water-induced Si-O bond cleavage of the Si(C₆H₅)(OH)₂-OSiH₃ cluster (low-k film or silane monolayer model) in aqueous solution, associative route in pure H₂O, 3 explicit waters in addition to the reactants; PBE0-D3(BJ)/SMD//B3LYP-D4 (remark: this method missed its lab check); largest free energy barrier at 25 °C measured from the reactants or any preceding minimum 83.2 kJ mol⁻¹; log10 k (Eyring, per bond, k in s⁻¹, 25 °C, pure water) -1.8
α-alumina, (Ga_Al–Cuᵢ) defect complex, charge +2, spin 1/2, about C1 symmetry, nucleus: O with 4 Al at 1.89 to 2.10 Å and 1 Cu at 2.00 Å, 2.0 Å from the atom with the most spin; HSE06; ¹⁷O Fermi contact term -17.1 MHz; anisotropic ¹⁷O hyperfine coupling constant b (A∥ = a + 2b) -8.51 MHz; ¹⁷O quadrupole coupling constant 1.92 MHz; EFG asymmetry parameter η 0.27; atomic spin population (Voronoi partitioning) 0.040 electrons; net s-electron spin within the atom's projector augmented-wave sphere 0.002 electrons